r²SCAN gives Ca2Y7As6 (P-3m1) a heat of formation of -1.42 eV per atom.
r²SCAN, for one domain at 0 K predicts that Ba2Sr2Ti3GeO12 (Pn-3m) has an unsigned longitudinal piezoelectric modulus d in the c direction of 18.6 pC/N.
vdW-DF-cx predicts that rhombohedral cesium germanium iodide has a magnetic moment per atom of 0.00 μ_B/atom.
r²SCAN+rVV10 predicts that ZnGeTe2 (P3m1) has a crystallographic density D_x of 5.82 g/cm^3, an E_compound − E_competing phases of 65 meV atom⁻¹ and a crystal binding energy relative to isolated atoms of 2.92 eV per atom.